## cesium hexachloroselenate(IV) (Fm-3m, #225)
r²SCAN+rVV10 results
linear pressure coefficient of E_g: -120 meV/GPa
computed band-gap deformation potential dE_g/d ln V: 1.92 eV
computed dE_g^dir/d ln V: 1.20 eV
bulk modulus: 16.1 GPa

## Sr3Tc2O7 (I4/mmm, #139)
r²SCAN shifted to the HSE06 gap results
ordinary refractive index at 589 nm: 2.56
index of refraction for c-polarized light (589 nm): 2.37

## C10H18CdN4O8 (C2/m, #12)
r²SCAN+rVV10 shifted to the HSE06 gap results
static refractive index n(0): 1.68
optical permittivity ε_opt: 2.81
index of refraction n for 589 nm light: 1.70
birefringence Δn at long wavelengths: 0.255
birefringence at 589 nm: 0.281
Abbe number (ν_d): 36

## YPd7Ge2 (I4/mmm)
DFT (r2SCAN) results
density of states at the Fermi level: 0.27 per eV per atom

## MnAu6Ga (C2/m, #12)
DFT (r2SCAN) results
density of states at the Fermi level with spin-orbit coupling: 0.30 per eV per atom

## SrZn2Si2 (P2_1/m, #11)
DFT (r2SCAN) results
electron occupation of the 3d subshell per zinc atom: 9.9
occupied Zn 3d band center relative to the Fermi level: -7.91 eV
electron occupation of the 3p subshell per silicon atom: 3.8
occupied Si 3p band center relative to the Fermi level: -3.13 eV

## Nb2PtSe2S4 (C2/m, #12)
r²SCAN+rVV10 results
C46: -2.0 GPa

## Ba2La3Si3O12F (P6_3/m, #176)
DFT (r2SCAN) results
VB1–VB2 splitting: 0.04 eV